scheelite-type ErAsO4 / PBEsol (remark: doubtful: the run may have ended in a false, metastable or unconverged electronic or spin state) / heat of formation: -2.30 eV per atom
Ag4B4TeSSe6 in P1 / HSE06 / computed direct band gap: 2.339 eV